{"formula": "Sr4Sb3", "sg": "I-43d", "xc": "r2SCAN+rVV10", "mean Bader effective charge Q_B of Sr [e]": 1.37, "mean Bader effective charge Q_B of Sb [e]": -1.83}